Computed values

ZnCdHg4S2Se4 [Cm] by DFT-PBEsol => ΔEf -0.3 eV atom⁻¹
Ti2NbIn [Cmcm], (001) face, 9.4 Å film by DFT-r2SCAN => density of states within about 0.2 eV of the Fermi energy 1.250 states/eV per atom